Simulation summary

bare W(110), N atom (bonded to 3 H, and to W of the surface) of intact adsorbed NH3, coverage 0.88 per nm²
functional: r2SCAN+rVV10
N-H bond distance: 1.02 Å
length of the N-W bond to the substrate: 2.27 Å
height above the topmost non-hydrogen atom of the adsorbate-free surface: 2.4 Å

H-covered Ru(0001) (θ = 1 ML, fcc sites), N atom (bonded to H, C and Si; one of 2 alike) of intact adsorbed SiH2(NHtBu)2, coverage = 0.63/nm2
functional: r2SCAN+rVV10
remark: at best metastable, as a reacted form is lower
N-H bond distance: 1.01 Å
N-C bond distance: 1.48 Å
N-Si bond distance: 1.72 Å
height above the topmost non-hydrogen atom of the adsorbate-free surface: 3.4 Å

bare Pt(111) surface, N atom (in H3N2; bonded to 2 H and N, and to Pt of the surface) of the adsorbed product of the step N2H4 → NHNH2* + H* (N2H4 dissociates at a bond to H), coverage = 0.94/nm2
functional: r2SCAN+rVV10
remark: the program warned about the relaxation's electronic state; the product may have lower forms
N-H bond distance: 1.02 Å
nitrogen–nitrogen bond length: 1.44 Å
length of the N-Pt bond to the substrate: 2.11 Å
height above the topmost non-hydrogen atom of the adsorbate-free surface: 1.9 Å

α-cristobalite SiO2(101) with 4.9 OCH3 per nm², N atom (in C6H6N; bonded to H and C, and to C of the surface; accepting an H bond from O, donating an H bond to O) of reacted aniline (split into C7H9N (with CH3 from the slab, with no bond to the surface) and H (on O)), coverage 0.61 per nm²
functional: r2SCAN+rVV10
remark: other products may be lower
N-H bond distance: 1.02 Å
N-C bond distance: 1.40 Å
length of the N-C bond to the substrate: 1.46 Å
r(H···A) as hydrogen-bond acceptor from O–H: 1.75 Å
r(H···O) as hydrogen-bond donor: 1.98 Å
height above the topmost non-hydrogen atom of the adsorbate-free surface: 0.5 Å

hydrogen-passivated Si0.5Ge0.5(100)-2×1 surface (one H on each dimer atom), N atom (bonded to H, and to Si of the surface) of intact adsorbed NH, coverage = 0.82/nm2
functional: r2SCAN+rVV10
remark: one random arrangement of the alloy; at best metastable, as a reacted form is lower; a bond of the surface opens
N-H bond distance: 1.01 Å
length of the N-Si bond to the substrate: 1.61 Å
height above the topmost non-hydrogen atom of the adsorbate-free surface: 1.5 Å

β-Si3N4(0001) with 6.0 OH and 6.0 NH per nm², N atom (in C12H33HfN4; bonded to H, 2 C and Hf) of reacted Hf(NEtMe)4 (turned into C12H33HfN4 (with H from the slab, on O)), coverage 0.67 per nm²
functional: r2SCAN+rVV10
remark: the surface is metastable, as it has a lower form; other products may be lower
N-H bond distance: 1.02 Å
smallest bond length d(N–C): 1.48 Å
maximum N–C bond length: 1.49 Å
N-Hf bond distance: 2.40 Å
height above the topmost non-hydrogen atom of the adsorbate-free surface: 1.8 Å

hydroxylated anatase TiO2(001) surface (4.7 terminal OH/nm²), N atom (bonded to 2 H and C, and to Ti of the surface) of intact adsorbed aniline, coverage = 0.78/nm2
functional: r2SCAN+rVV10
remark: the real surface's full reconstruction is left out
N-H bond distance: 1.01 Å
N-C bond distance: 1.43 Å
length of the N-Ti bond to the substrate: 2.30 Å
height above the topmost non-hydrogen atom of the adsorbate-free surface: 0.7 Å

NH2/H-terminated AlN(10-10) (one NH2 on each top-layer Al, one H on each top-layer N), surface N atom (bonded to 2 H and Al, and to Sn of the adsorbate; donating an H bond to N; level with the adsorbate-free surface's top heavy atom) beside the adsorbed product of the step N-H* + Sn(NMe2)4 → N-Sn(NMe2)3* + HNMe2, coverage = 1.08/nm2
functional: r2SCAN+rVV10
remark: the product may have lower forms
N-H bond distance: 1.02 Å
N-Al bond distance: 1.87 Å
N–Sn(ads) bond length: 2.42 Å
r(H···N) as hydrogen-bond donor: 2.22 Å

hydroxylated m-HfO2(-111) termination (per nm²: 2.3 terminal OH, 2.3 μ-OH, 2.3 H2O), N atom (in C8H26N4Zr; bonded to H, 2 C and Zr; donating an H bond to O; one of 2 alike) of reacted Zr(NMe2)4 (turned into C8H26N4Zr (with H2 from the slab, on O)), coverage = 0.76/nm2
functional: r2SCAN+rVV10
remark: other products may be lower
N-H bond distance: 1.05 Å
N-C bond distance: 1.47 Å
N-Zr bond distance: 2.38 Å
r(H···O) as hydrogen-bond donor: 1.69 Å
height above the topmost non-hydrogen atom of the adsorbate-free surface: 1.8 Å